ωB97X-D3(BJ) run on reactant complex of the gas-phase reaction MoH2Cp2 + SiH3NHSiH3 → MoH(N(SiH3)2)Cp2 + H2, singlet; second reactant: a molecular model of an imide bridge; surface modeled: silicon nitride finished: scissile Mo–H bond distance = 1.68 Å, Mayer bond order of the Mo–H bond broken in the reaction = 0.82, scissile H–N bond distance = 1.02 Å, Mayer bond order of the H–N bond broken in the reaction = 0.86, Mo–N separation for the bond created by the reaction = 3.76 Å, Mo-N Mayer bond order (bond formed by the reaction) = 0.00
r2SCAN-D4//PBE0-D3(BJ) run on gas-phase reaction ZnH(NHtBu) → ZnH + NHtBu (remark: not checked against measurements) finished: reaction enthalpy for bond cleavage at 298 K = 311.0 kJ mol⁻¹
transition-state theory on r2SCAN+rVV10 run on H-capped silicon (100)-(2×1) surface, one H on each atom of the dimers, reaction Si-H* + Hf(NMe2)4 → Si-NMe2* + HfH(NMe2)3 (Hf(NMe2)4 = tetrakis(dimethylamido)hafnium) at a full inhibitor layer of butylphosphonic acid (bound by BuPO3H2 + H* → PC4H10O3* + H2; 5.1 per nm²), 1.18 nm² cell, gas at 10 Pa (remark: not checked against measurements; a surface atom is drawn up, over an unknown barrier; from a constrained structure, not a true saddle; other bonds change too; with estimated vibrations) finished: log10 of the pre-exponential factor for the reaction from the adsorbed state in s⁻¹ at 250 °C = 9.9, log10 of the rate constant from the adsorbed state in s⁻¹ at 250 °C = -48.8
B2GP-PLYP-D3(BJ)//ωB97X-D3(BJ) run on the gas-phase dissociative ionization e⁻ + MoCl3(NCMe)2 → MoCl2(NCMe)2 + Cl⁺ + 2 e⁻, NCMe: acetonitrile (remark: not checked against measurements) finished: thermochemical onset at 0 K = 16.34 eV
detailed balance with unit sticking on rev-vdW-DF2 run on Al(acac)(CH3)2 on the Mo(321) surface, acac: acetylacetonate (remark: this method missed its lab check on binding energies; some starts fell apart, so it may be short-lived) finished: common logarithm of the desorption rate coefficient k_des in s⁻¹ at 200 °C = -18.0, common logarithm of the desorption rate coefficient k_des in s⁻¹ at 300 °C = -11.3, common logarithm of the desorption rate coefficient k_des in s⁻¹ at 400 °C = -6.7
rev-vdW-DF2 run on Mo-substitutional Mg in freestanding ML 2H-MoS2 (remark: not checked against measurements) finished: formation energy of the neutral defect relative to bulk hcp Mg and bulk bcc Mo = 3.64 eV
rev-vdW-DF2 run on N adatom overlayer on Ru(10-11), 0.93 nm² cell (remark: the surface itself rearranges) finished: work function at a coverage of 15.1 per nm² = 6.27 eV, mean Bader partial charge summed over each adsorbate, at 15.1 adsorbates per square nanometer = -0.79 e, work function at a coverage of 16.2 per nm² = 6.34 eV, mean Bader partial charge summed over each adsorbate, at 16.2 adsorbates per square nanometer = -0.79 e
r2SCAN on r2SCAN+rVV10 geometries run on compacted amorphous SiO2, one Kr atom, at one cell's lowest site, centred 2.95 Å from the nearest atom of the undisturbed glass, closest contact Kr to O 3.03 Å (remark: not checked against measurements; the glass is a bond-switching model) finished: solution energy (relative to the free gas, negative if bound) = 0.25 eV
HSE06 (partly with r2SCAN force constants) + T-matrix and Boltzmann transport run on zinc-blende GaAs (space group F-43m), Ge on As's site, charge -1, no free-carrier scattering, 1e20 defects/cm³ (remark: the same calculation in r2SCAN missed its lab check on dopants that give free carriers; the defect's scattering is probably a little low; the change in the bonds probably reaches beyond the atoms calculated) finished: defect contribution to the mean phonon scattering rate at 0.5 THz = 0.0013 ns⁻¹, defect contribution to the mean phonon scattering rate at 1 THz = 0.027 ns⁻¹, defect contribution to the mean phonon scattering rate at 1.5 THz = 0.28 ns⁻¹, defect contribution to the mean phonon scattering rate at 2 THz = 4.6 ns⁻¹, defect contribution to the mean phonon scattering rate at 3 THz = 6.6 ns⁻¹, defect contribution to the mean phonon scattering rate at 4 THz = 0.25 ns⁻¹
r2SCAN run on amorphous indium-gallium oxide (3:1 In:Ga), O atom (bonded to 4 In; 3.79 Å from the defect) at an O vacancy holding one H (charge +1; as H on metal; the missing O was bonded to 3 In and 1 Ga; nearest metals In at 2.1 Å, In at 2.4 Å, In at 2.5 Å, Ga at 3.2 Å and Ga at 3.4 Å) (remark: not checked against measurements; a learned potential made the glass; includes a lasting rearrangement of the glass; without the cell's charged background, about 0.2 eV higher per unit of positive charge; with the core hole its sign may differ) finished: ΔEB(O 1s, initial state) with respect to the pristine-film O average = 0.30 eV, O 1s binding energy shift without final-state effects, relative to the same atom in the absence of the defect = -0.09 eV
r2SCAN-D4//ωB97X-D3(BJ) run on the gas-phase reaction Si(CH3)3(NHSi(CH3)3) + HOSiH2OSiH2OH → Si(CH3)3(OSiH2OSiH2OH) + Si(CH3)3(NH2), second reactant: a molecular model of a pair of neighbouring silanols; surface modeled: silica (remark: not checked against measurements; a proton relay through the neighboring OH wasn't searched, and can be far lower) finished: enthalpy barrier at 298 K with respect to the free reactants on the singlet potential energy surface = 45.9 kJ mol⁻¹
r2SCAN+rVV10//rev-vdW-DF2 run on H loss from Ta(NH3)Br* to give Ta(NH2)Br* and H* on the N-terminated (10-11) facet of epsilon-TaN (remark: the same calculation in rev-vdW-DF2 missed its lab check) finished: activation energy from the adsorbed reactant = 0.56 eV
HSE06 on r2SCAN geometries run on InSb (space group F-43m, No. 216), CTB on (111), a rotation twin, under 3% tensile strain along the plane's normal, counting the work against that constant stress (remark: not checked against measurements; the cell has little or no gap) finished: fault energy per unit area = 13.0 mJ/m²
r2SCAN+rVV10//rev-vdW-DF2 run on Si2Cl6 adsorbed on Si-terminated CoSi2(111) precovered with 2.0 Co(Cp) per nm², 1.49 nm² cell (remark: the same calculation in rev-vdW-DF2 missed its lab check on clean surfaces) finished: binding energy to the surface (negative if bound) = -0.57 eV
B2GP-PLYP-D3(BJ)//ωB97X-D3(BJ) run on the gas-phase dissociative ionization e⁻ + RhF(OH) → Rh(OH)⁺ + F + 2 e⁻ (remark: not checked against measurements; a ground state's spin is unsure) finished: thermochemical onset at 0 K = 12.74 eV
HSE06 on r2SCAN+rVV10 geometries run on wurtzite-phase ZnO, (0001) film at -3% biaxial strain, lowest unconstrained path found for polarization reversal in 48 formula units finished: computed Eg (at the transition state) = 2.51 eV